DFT (r2SCAN) predicts that Mo solute at the Σ5(210)[001] STGB in fcc Rh (energetically preferred site, 0.81 nm² of boundary area per solute atom) has a shortest Mo-Rh distance from the solute of 2.33 Å, a Bader charge of the Mo solute of 1.07 e and a Voronoi volume of the Mo solute of 14.0 Å³.